Simulation summary

| Crystal | Symmetry | Theory | Ni-site Vzz [×10²¹ V/m²] | EFG asymmetry parameter η at the Ni site | Ni NQCC (absolute value) [MHz] | Highest nuclear quadrupole resonance frequency of nickel [MHz] |
|---|---|---|---|---|---|---|
| Zr4NiS8 | C2/m | r2SCAN meta-GGA | 1.99 | 0.57 | 7.78 | 4.10 |